Computed values

Q: What does OFR2 give for CuO2Br (R-3m) (remark: doubtful: it includes the strain energy of another functional's geometry)?
A: The formation energy is -0.33 eV per atom.

Task: estimate the HSE06 result for a neutral antimony vacancy (VSb) (site 3 of 3) in Ga2B4As3Sb3 (P3m1) (periodic cell with 36 atoms).
Answer: computed energy gap between occupied and unoccupied states 0.000 eV and largest local magnetic moment (spin contribution) 0.061 μB

Task: estimate the SOGGA result for a (010)-oriented surface of lanthanum chromium selenide (LaCrSe3) (Pnma) (slab thickness = 3.9 Å).
Answer: magnetization M 0.60 μB/atom

Task: estimate the LDA result for a (11-20)-oriented surface of Hf4AuGeN2 (P-6m2) (slab thickness = 6.4 Å).
Answer: E_vac − E_F 3.45 eV

Task: estimate the r2SCAN+rVV10+SOC result for a neutral platinum interstitial (Pt_i) in Zr-Pt-Zn compound ZrPt5Zn4 (P4/mmm) (periodic cell with 40 atoms).
Answer: density of states within about 0.4 eV of the Fermi energy 0.345 states/eV per atom

Task: estimate the PBEsol+DMFT result for the Mn-Fe-Ni compound MnFe3Ni2 (P4mm).
Answer: computed band-gap energy 0.00 eV

Task: estimate the rev-vdW-DF2 result for Sb2SeTe2 (P-1).
Answer: computed energy gap between occupied and unoccupied states 0.053 eV

Q: What does GW (G0W0@r2SCAN) give for BaNi2As2O8 (R-3)?
A: The computed maximum gap around the Fermi energy is 4.559 eV and the computed energy gap between occupied and unoccupied states is 4.559 eV.